Computed values

Task: estimate the rev-vdW-DF2 result for HF(ads) → F(ads) + H(ads) on Mo(321) with 10.8 F atoms per nm² preadsorbed (1.11 nm² cell) (remark: not checked against measurements).
Answer: reaction energy with each species adsorbed separately -0.73 eV

Task: estimate the RPBE//rev-vdW-DF2 result for the reaction Ru(EtCp)2* → Ru(cyclo[C(CH2CH2)CHCHCHCH])(EtCp)* + H* on Ru(10-11) (remark: this method puts whole depositions too far uphill).
Answer: reaction energy with each species adsorbed separately -1.51 eV

Task: estimate the RPBE//r²SCAN+rVV10 result for the etch step *RhBr2 + *Br → RhBr3(g) (the Rh is an adatom, and takes Br from the terrace) on Rh(111) with 4.0 Br per nm² on its terrace (0.99 nm² cell) (remark: not checked against measurements; its electronic state is in doubt; r2SCAN+rVV10's magnetism here may be an artefact; the product is barely a minimum).
Answer: energy change of the surface reaction up to the adsorbed products, without desorption 0.32 eV

Q: What does HSE06-D3(BJ)//r²SCAN+rVV10 give for the reaction Mo(C6H6)(C6H6·H)* + H2 → Mo(C6H6·H)(H2)* + C6H6 (with further changes of bonds, with the co-reactant's H-H bond parted) on amorphous SiO2 with 4.1 OH per nm², carrying the product of O-H* + Mo(C6H6)2 → O-Mo(C6H6)(C6H6·H)* (1.45 nm² cell) (remark: not checked against measurements; one patch of a glass that a learned potential made; other bonds change too; the precursor's own reaction is doubtful; the slab has a lower form)?
A: The ΔEr for non-interacting reactants going to non-interacting products is 0.98 eV.